Calculated properties

- pristine β-Si3N4(0001), surface N atom (bonded to 2 Si, and to Si of the adsorbate; 0.3 Å below the adsorbate-free surface's top heavy atom) beside reacted Si2Cl6 (split into Cl4Si2 (on N and Si) and 2 × Cl (on Si)), coverage 0.67 per nm²: r2SCAN on r2SCAN+rVV10 geometries (remark: the surface is metastable, as it has a lower form; other products may be lower) Bader atomic charge q(N) in the electronic ground state -2.24 e, Bader charge of N with the core hole (hole charge included) -1.70 e
- wurtzite AlN (space group P63mc, no. 186), H in an interstitial position next to a substitutional Li impurity at the Al site, charge -1, atom: N with 1 H at 1.02 Å and 3 Al at 1.89 Å, 1.0 Å from the defect: DFT-r2SCAN ground-state q_Bader(N) -2.03 e, Bader charge difference Δq of N (defective minus pristine crystal) 0.37 e
- clean (001) face of HfO2 in the monoclinic phase, N atom (bonded to N, and to Hf of the surface) of intact adsorbed N2, coverage 0.95 per nm²: r2SCAN on r2SCAN+rVV10 geometries (remark: the surface is metastable, as it has a lower form; less sure, as electrons probably drifted into a level that the hole pulls down) Bader charge of N with the core hole (hole charge included) -0.69 e, gain in QTAIM electron population of the adsorbate due to the core hole (exaggerates the charge transfer) 0.54